DFT results

Q: What does HSE06 give for Ti₁₇O₂₄S₁₀ (space group C2, monoclinic)?
A: The theoretical band gap is 1.35 eV.